First-principles data

Calculations on Mg2Cd3SSe4 (space group R3m) (-0.75% biaxial strain in the (0001) plane) with vdW-DF2 yield an E_strain of 0.885 meV/atom and an average in-plane stress (σxx + σyy)/2 (tensile > 0) of -0.563 GPa.
With DFT-PBEsol, we obtain for GaCuRhCa2 (space group Imm2, #44) (at 2 GPa) a min. optical phonon freq. at Γ (imag. as negative) of 104.0 cm⁻¹.
Calculations on Ni2CoFe (space group P4/mmm, #123) (-1% biaxial strain in the (001) plane) with MEAM (force field) yield a cell volume per atom of 11.2 A^3/atom.
Calculations on GaVO4 (space group I-4) (at 4 GPa) with DFT-PBEsol (remark: doubtful: it relaxed to a cell whose proportions differ from the given one's by over 8%; without LO-TO splitting) yield a top zone-centre optical mode of 895 cm⁻¹.
With BEEF-vdW, we obtain for ordered CdS0.5Se0.25Te0.25 (space group P3m1, #156) a GH of 13.65 GPa, a Young's modulus (Voigt–Reuss–Hill average) of 36.93 GPa, a C11 of 60.33 GPa, a C12 of 35.05 GPa, a C13 of 28.52 GPa and a C33 of 70.96 GPa.
With DFT-HSE06, we obtain for ordered HgS0.125Se0.875 (space group P3m1, #156) a calculated band-gap energy of 0.00 eV.
Calculations on ordered Hf0.5Ti1.5Ge (space group Fmm2, #42) with DFT-PBEsol yield a compression modulus of 139 GPa.
Calculations on Al5TaTi2 (space group I4/mmm, #139) with DFT (LDA) yield a heat of formation of -0.35 eV atom⁻¹.
Calculations on BeLi2SiSe4 (space group I-4, #82) with TM yield an electron effective mass of 0.41 mₑ.
Calculations on NiIrSrP2 (space group I-4m2, #119) with DFT-HSE06 yield an average DOS within approximately ±0.2 eV of the Fermi level of 0.449 states/eV per atom, a C11 of 186.8 GPa, a C12 of 56.41 GPa, a C13 of 59.59 GPa, a C33 of 107.3 GPa and a C44 of 26.03 GPa.
Calculations on Au2SrBa4S7O (space group Cm, #8) (+1.5% biaxial strain in the (100) plane) with DFT-HSE06 (remark: without LO-TO splitting) yield a top zone-centre optical mode of 503 cm⁻¹.
Calculations on Al5CoLa (space group P4/mmm, #123) (at 4.5 GPa) with M11-L yield an average DOS within approximately ±0.2 eV of the Fermi level of 0.260 states/eV per atom.
Calculations on Pt5GaP (space group P4/mmm) (-4.5% uniaxial strain along [110]) with DFT-HSE06 yield a calculated band-gap energy of 0.00 eV.
With PET-MAD-S 1.6 (machine-learned potential), we obtain for IrMo (space group P4/mmm, #123) (on the lattice of VIr) (remark: without LO-TO splitting) a top zone-centre optical mode of 221 cm⁻¹.
With DFT-r2SCAN, we obtain for lithium niobite (space group R3m, #160) a heat of formation of -2.64 eV atom⁻¹.
With LMBJ, we obtain for MgKAsCl6 (space group P312, #149) a calculated band-gap energy of 4.26 eV.
With PET-OMAD-S (machine-learned potential), we obtain for cesium tin bromide (space group R-3c, #167) a heat of formation of -1.34 eV atom⁻¹.
With DFT (LDA), we obtain for Ag3SbTe4 (space group C2/m) (remark: doubtful: it includes the strain energy of another functional's geometry) a heat of formation of 0.00 eV atom⁻¹.
With DFT-PBEsol, we obtain for ordered K0.5Na0.5Mg0.75Zn0.25P (space group Fmm2, #42) (remark: doubtful) a static dielectric constant of 14.9.
With DFT-HSE06, we obtain for B2Al4AsSb5 (space group P3m1, #156) a calculated band-gap energy of 0.38 eV.
With DFT-r2SCAN, we obtain for NaKPH (space group P3m1, #156) a cell volume per atom of 23.1 A^3/atom.
Calculations on KNaLi2Be4Sb3P (space group Cm) with DFT-PBEsol yield a compression modulus of 36 GPa.
Calculations on V5Pt3 (space group P-4m2) with DFT-PBEsol yield a heat of formation of -0.45 eV atom⁻¹.
Calculations on HgCu2GeS2Te2 (space group C2, #5) (+2% biaxial strain in the (010) plane) with DFT-PBEsol (remark: without LO-TO splitting) yield a top zone-centre optical mode of 319 cm⁻¹.